Calculated properties

When the (010) face of PbSnS2 (C2/m, #12) (film thickness 6.2 Å) is calculated with PBEsol, the surface formation energy is 0.5 J/m^2. When the (001) surface of Mn2VS4 (C2/m) (10.4 Å film) is calculated with r2SCAN (remark: doubtful), the surface formation energy is 1.2 J/m^2. We ran HSE06 on the (100) surface of ScCuOS (P4/nmm) (10.8 Å film) (remark: doubtful: the cells may differ in a second way, such as a distortion that only some of them made, so their differences needn't come from the stated change) and found that its surface formation energy is 0.6 J/m^2. We ran HSE06 on the (100) surface of Na2TlPS4 (I-42m) (7.0 Å film) and found that its surface formation energy is 0.2 J/m^2. When the (111) face of Hf6In2S (Fm-3m, #225) (film thickness 21.0 Å) is calculated with r2SCAN, the surface formation energy is 2.0 J/m^2. When the (001) face of HfPd8Al2 (Immm, #71) (film thickness 18.2 Å) is calculated with SOGGA (remark: doubtful: it includes the strain energy of another functional's geometry), the surface formation energy is 1.9 J/m^2. When the (11-20) face of ordered Hf0.5Ti0.5NiSi (R3m, #160) (film thickness 7.9 Å) is calculated with PBEsol, the surface formation energy is 2.6 J/m^2. When the (100) face of SrMg2InGe (I4mm, #107) (film thickness 6.8 Å) is calculated with HSEsol (remark: doubtful: it includes the strain energy of another functional's geometry), the surface formation energy is 0.9 J/m^2. We ran LAK on the (11-20) face of AlBN2 (R3m, #160) (film thickness 5.7 Å) (remark: doubtful: it includes the strain energy of another functional's geometry) and found that its surface formation energy is 0.7 J/m^2. We ran PET-OMat-S (machine-learned potential) on the (110) face of V4CrCo (P4/mmm, #123) (film thickness 8.2 Å) and found that its surface formation energy is 2.7 J/m^2. When the (100) face of CrTiCN (P4mm, #99) (film thickness 10.3 Å) is calculated with SevenNet-l3i5 (machine-learned potential), the surface formation energy is 2.3 J/m^2. We ran MACE-MPA-0 (machine-learned potential) on the (010) face of Fe4Co (Fmmm, #69) (film thickness 7.9 Å) and found that its surface formation energy is 2.4 J/m^2. When the (010) surface of SnTaNbO6 (Cm) (3.8 Å film) is calculated with mBEEF (remark: doubtful: it includes the strain energy of another functional's geometry), the surface formation energy is 0.4 J/m^2. We ran PBEsol on the (11-20) surface of Sc2TeS (P63/mmc) (9.5 Å film) and found that its surface formation energy is 1.1 J/m^2. We ran HSE06 on the (100) surface of Ru2Ni3Al5 (Cmmm) (6.1 Å film) (remark: doubtful: it includes the strain energy of another functional's geometry) and found that its surface formation energy is 2.2 J/m^2. When the (001) face of Na4SnSe4 (P-421c, #114) (film thickness 14.5 Å) is calculated with rVV10 (remark: doubtful: it includes the strain energy of another functional's geometry), the surface formation energy is 0.4 J/m^2.